DFT results

Q: What does hybrid DFT (HSE06) give for a vacant Si site near the interface between a pseudomorphic Si0.75Ge0.25 layer and its Si(001) substrate (2.0 Å into the Si from interface 1, Si coordination 4) (remark: one site in one model; a nearby site is lower; a lower state of another sort isn't counted; this method missed its lab check)?
A: The vertical charge transition level above the Si0.75Ge0.25 VBM (charge 0 → -1) is 0.67 eV, the E_relax after vertical transition (0 → -1) is 0.21 eV, the vertical charge transition level above the Si0.75Ge0.25 VBM (charge -1 → 0) is 0.31 eV, the E_relax after vertical transition (-1 → 0) is 0.14 eV and the mass-weighted distortion ΔQ (0/-1) is 3.3 amu^½ Å.